AlGa3Sr (I4mm); HISS; calculated band-gap energy: 0.00 eV
PtS2 (P63mc); sX-LDA; calculated band-gap energy: 0.99 eV; vs experiment: PtS2 (P-3m1): band gap = 0.95 eV (layer-type structure)
TaRhO4 (Cmmm); DFT-HSE06 (remark: doubtful); calculated band-gap energy: 1.29 eV
Nb5TaN6 (P-6m2); DFT-HSE06; calculated band-gap energy: 0.00 eV
MoV3Se2Te6 (P3m1), fixed W3MoSe2Te6 cell; DFT-HSE06; calculated band-gap energy: 0.00 eV
Ga7NP3Bi3 (R3m); HSEsol; calculated band-gap energy: 0.00 eV
K3H2Cl (P-3m1); TASK; calculated band-gap energy: 6.67 eV
SnCoF6 (R-3); DD-r2SCANH; calculated band-gap energy: 6.64 eV
CsGeTlCl6 (P312); GW (G0W0 from HSE06); calculated band-gap energy: 3.86 eV
In5P4Sb (I-4m2); HSE12; calculated band-gap energy: 0.96 eV
AlGaCdSSe3 (P1), +2% biaxial strain in (001), no Poisson relaxation; DFT-HSE06; calculated band-gap energy: 2.79 eV
ZnCdAu2 (P4/mmm); DFT-r2SCAN; calculated band-gap energy: 0.00 eV